Simulation summary

Tl2NpO2Cl4 [C2/m]
functional: HSE06
computed electronic band gap: 2.80 eV

AlCo₂O₄ [Imma, #74]
functional: HSE06
computed electronic band gap: 3.24 eV